DFT results

SiBAsO6 (space group P212121)
functional: HSE
calculated lowest direct bandgap: 6.79 eV

orthorhombic NiGe7V8O32 (space group Fmm2)
functional: r2SCAN+U
largest site-resolved magnetic moment: 1.65 μ_B
net magnetization: 0.00 T
FM stabilisation energy against the most favourable competing order: -6 meV per magnetic atom

cubic magnesium scandium oxide MgSc2O4 (space group Fd-3m), start: r²SCAN
functional: G0W0 from r2SCAN
smallest direct quasiparticle gap from G0W0 on top of r2SCAN: 6.81 eV
minimum direct gap minus fundamental gap from G0W0 on top of r2SCAN: 0.00 eV

Y3Co2B2N3 (space group I4/mmm), neutral N vacancy, N-rich
functional: r²SCAN
defect formation enthalpy ΔH_f: 3.40 eV

(210) cubic KNa2SbSe3 surface (space group P213)
functional: r2SCAN+rVV10
γ_surf: 0.40 J/m^2

tetragonal MgZrRh2 intermetallic (space group P4/mmm)
functional: r²SCAN
incompressibility: 146 GPa

tetragonal ordered Ba0.5Sr0.5Zr0.5Ti0.5N2 (space group P4mm)
functional: HSE
calculated lowest direct bandgap: 1.86 eV
calculated band gap including spin-orbit coupling: 1.80 eV

monoclinic Cs11Sb3O13 (space group Pm)
functional: r²SCAN
mean atomic volume: 29.4 A^3/atom

monoclinic copper magnesium zinc telluride Cu2Mg9Zn14Te24 (space group Pm)
functional: r²SCAN
mean atomic volume: 29.6 A^3/atom

Rb3Cr7O12 (space group C2/m)
functional: r²SCAN
remark: the magnetic order is undecided
largest site-resolved magnetic moment: 2.42 μ_B
net magnetization: 0.40 T
FM stabilisation energy against the most favourable competing order: -63 meV per magnetic atom

(001) monoclinic CsMgSiTe3 surface (space group C2/m)
functional: r2SCAN+rVV10
remark: edges about 2.4 eV deeper on a face of like energy
VBM depth below vacuum (semi-local functional): 1.83 eV
electron affinity E_ea calculated with a semilocal XC functional: -0.37 eV

(100) monoclinic Se5S surface (space group C2)
functional: r2SCAN+rVV10
ionization potential: 5.43 eV